First-principles data

* Nb6V (C2/m, #12): PET-OMat-S (machine-learned potential) softest optical mode frequency at q = 0 (negative if unstable) 86.63 cm⁻¹
* LaIn3 (Pm-3m, #221), on the lattice of CaIn3: WC softest optical mode frequency at q = 0 (negative if unstable) 78.73 cm⁻¹
* SnNi5 (P-62m): DFT (r2SCAN) (remark: doubtful) softest optical mode frequency at q = 0 (negative if unstable) -160.2 cm⁻¹
* Mg3WN4 (I-42m): MACE-MPA-0 (machine-learned potential) softest optical mode frequency at q = 0 (negative if unstable) 213.9 cm⁻¹
* FeMoO4 (Cmcm, #63): PET-OMat-S (machine-learned potential) softest optical mode frequency at q = 0 (negative if unstable) 94.17 cm⁻¹
* CO2 (Pnma), at 3 GPa: rVV10 softest optical mode frequency at q = 0 (negative if unstable) 60.85 cm⁻¹
* Mn2Sn (P-62m): MACE-MPA-0 (machine-learned potential) softest optical mode frequency at q = 0 (negative if unstable) 48.73 cm⁻¹
* Ti4AlC2Se (P-6m2, #187): PET-MAD-S 1.6 (machine-learned potential) softest optical mode frequency at q = 0 (negative if unstable) 121.8 cm⁻¹
* TiNi2Al (P4/mmm, #123): DFT (r2SCAN) softest optical mode frequency at q = 0 (negative if unstable) 148.9 cm⁻¹
* CoPtRu2Si5 (P3m1, #156): PET-OMat-S (machine-learned potential) softest optical mode frequency at q = 0 (negative if unstable) 68.44 cm⁻¹
* Sc3Ni2Cd (P4/mmm, #123): PET-OMat-S (machine-learned potential) softest optical mode frequency at q = 0 (negative if unstable) 76.98 cm⁻¹
* Na2TaNbO6 (R3, #146): MACE-MPA-0 (machine-learned potential) softest optical mode frequency at q = 0 (negative if unstable) 89.28 cm⁻¹